Calculated properties

crystal  case  functional  remark  isotropic ²⁹Si hyperfine parameter A_iso [MHz]  silicon-29 dipolar hyperfine coupling constant (A∥ − A_iso)/2 [MHz]
3C-SiC  P_Si–Vac_Si center, 3C polytype, charge 0, spin 3/2, about Cs symmetry, nucleus: Si with 4 C at 1.84 to 1.90 Å, 3.72 Å from the atom with the most spin, mean of 2 alike  PBEsol on HSE06 geometries  the isotropic part lacks core polarization  6.99  0.07